First-principles data

## zinc fluoride (ZnF2) (No. 225), at p = 2.5 GPa
r²SCAN results
remark: doubtful: it includes the strain energy of another functional's geometry
H − H_rutile: 103.1 meV atom⁻¹